Calculated properties

fluorinated m-HfO₂(1̄11) with 18.3 F/nm², reaction Hf* + 4 F* + Ga(NMe2)3(g) → Hf vacancy + HfF3(NMe2)(g) + GaF(NMe2)2(g) at a top Hf atom (originally bonded to 6 F; already out on the surface, 6.3 Å from its lattice site), reconstructed surface, 1.31 nm² cell; rev-vdW-DF2//r2SCAN+rVV10 (remark: r2SCAN+rVV10 missed its lab check on which materials etch; the surface has many rebuilt forms, and lower ones may exist; the surface is metastable, as it has a lower form); energy of the overall reaction per atom removed: 2.38 eV
fluorinated anatase TiO₂(101) (10.3 F nm⁻²), reaction Ti* + 4 F* + 4 HNMe2(g) → Ti vacancy + Ti(NMe2)4(g) + 4 HF(g) at a top Ti atom (originally bonded to 4 O and 2 F), 1.16 nm² supercell; rev-vdW-DF2//r2SCAN+rVV10 (remark: r2SCAN+rVV10 missed its lab check on which materials etch); energy of the overall reaction per atom removed: 6.80 eV
(110)-oriented NiF₂ surface, reaction Ni* + 2 F* + NH3(g) → Ni vacancy + NiF2(NH3)(g) at a top Ni atom (originally bonded to 5 F), 1.20 nm² supercell; r2SCAN+rVV10 (remark: not checked against measurements); energy of the overall reaction per atom removed: 4.33 eV
bulk GaF3 (space group R-3c), etch reaction GaF3(s) + 2 C2H6(g) → GaF(C2H5)2(g) + 2 HF(g); rev-vdW-DF2//r2SCAN+rVV10 (remark: only r2SCAN+rVV10 has a lab check's verdict); energy of the overall reaction per atom removed: 3.80 eV
(110)-oriented CuCl surface, reaction Cu* + Cl* + C2H6(g) → Cu vacancy + Cu(C2H5)(g) + HCl(g) at a top Cu atom (originally bonded to 3 Cl), 1.60 nm² supercell; r2SCAN+rVV10 (remark: this method missed its lab check on which materials etch; the whole slab distorted, so it may not be the real surface); energy of the overall reaction per atom removed: 4.46 eV
ZrF₄ in amorphous form, reaction Zr* + 4 F* + 3 Zn(C2H5)2(g) → Zr vacancy + ZrF(C2H5)3(g) + 3 ZnF(C2H5)(g) at a top Zr atom (originally bonded to 6 F), 1.39 nm² supercell; r2SCAN+rVV10 (remark: this method missed its lab check on which materials etch; one site of one small amorphous model); energy of the overall reaction per atom removed: 6.62 eV
HfF4(-111), reaction Hf* + 4 F* + 3 CH3OH(g) → Hf vacancy + HfF(OCH3)3(g) + 3 HF(g) at a top Hf atom (originally bonded to 6 F), 1.78 nm² cell; ωB97M-V//r2SCAN+rVV10 (remark: r2SCAN+rVV10 missed its lab check on which materials etch); energy of the overall reaction per atom removed: 4.18 eV
α-PdCl₂ (110) surface, reaction Pd* + 2 Cl* + THF(g) → Pd vacancy + PdCl2(THF)(g) at a top Pd atom (originally bonded to 4 Cl), 1.55 nm² supercell; r2SCAN+rVV10 (remark: not checked against measurements); energy of the overall reaction per atom removed: 3.98 eV
InF₃ in its bulk form (space group R-3c), etch reaction InF3(s) + NMe3(g) → InF3(NMe3)(g); ωB97M-V//r2SCAN+rVV10 (remark: only r2SCAN+rVV10 has a lab check's verdict); energy of the overall reaction per atom removed: 1.74 eV
(111)-oriented SrF₂ surface, reaction Sr* + 2 F* + 2 Hacnac(g) → Sr vacancy + Sr(acnac)2(g) + 2 HF(g) (acnac = 4-iminopent-2-en-2-olate) at a top Sr atom (originally bonded to 7 F), 1.29 nm² supercell; HSE06-D3(BJ)//r2SCAN+rVV10 (remark: r2SCAN+rVV10 missed its lab check on which materials etch); energy of the overall reaction per atom removed: 6.49 eV
bulk SnF4 (space group I4/mmm), etch reaction SnF4(s) + 3 Hacnac(g) → SnF(acnac)3(g) + 3 HF(g) (acnac = 4-iminopent-2-en-2-olate); ωB97M-V//r2SCAN+rVV10 (remark: only r2SCAN+rVV10 has a lab check's verdict); energy of the overall reaction per atom removed: 1.64 eV
bare (111) facet of bixbyite-structured Y₂O₃, reaction Y* + 3 CH3SH(g) → Y vacancy holding 3 H + Y(SCH3)3(g) at a top Y atom (originally bonded to 5 O), 1.94 nm² supercell; rev-vdW-DF2//r2SCAN+rVV10 (remark: r2SCAN+rVV10 missed its lab check on which materials etch); energy of the overall reaction per atom removed: 2.44 eV
fivefold-coordinated site on ScF₃(100), reaction Sc* + 3 F* + 3 Ga(NMe2)3(g) → Sc vacancy + Sc(NMe2)3(g) + 3 GaF(NMe2)2(g) at a top Sc atom (originally bonded to 5 F), 1.62 nm² supercell; HSE06-D3(BJ)//r2SCAN+rVV10 (remark: r2SCAN+rVV10 missed its lab check on which materials etch; includes a rearrangement of the surface; the vacancy's form may be peculiar to r2SCAN+rVV10); energy of the overall reaction per atom removed: 7.70 eV
CuCl₂ in its bulk form (space group C2/m), etch reaction CuCl2(s) + HNMe2(g) → CuCl(NMe2)(g) + HCl(g); rev-vdW-DF2//r2SCAN+rVV10 (remark: only r2SCAN+rVV10 has a lab check's verdict); energy of the overall reaction per atom removed: 1.53 eV
(0001) surface of fluorinated α-Al₂O₃, 10.2 F atoms/nm², reaction Al* + 3 F* + 3 Hdmae(g) → Al vacancy + Al(dmae)3(g) + 3 HF(g) (dmae = 2-dimethylaminoethoxide) at a top Al atom (originally bonded to 3 F and 3 O), reconstructed surface, 1.37 nm² cell; r2SCAN+rVV10 (remark: this method missed its lab check on which materials etch; the surface has many rebuilt forms, and lower ones may exist); energy of the overall reaction per atom removed: 4.57 eV
(010)-oriented YF₃ surface, reaction Y* + 3 F* + 2 SiI4(g) → Y vacancy + YFI2(g) + 2 SiFI3(g) at a top Y atom (originally bonded to 8 F), 1.66 nm² supercell; ωB97M-V//r2SCAN+rVV10 (remark: r2SCAN+rVV10 missed its lab check on which materials etch); energy of the overall reaction per atom removed: 5.63 eV